## Σ41 (910)[001] symmetric tilt grain boundary in fcc Cu
r2SCAN results
remark: this method missed its lab check
interfacial energy of the grain boundary: 0.757 J m-2
excess volume per unit area: 0.13 Å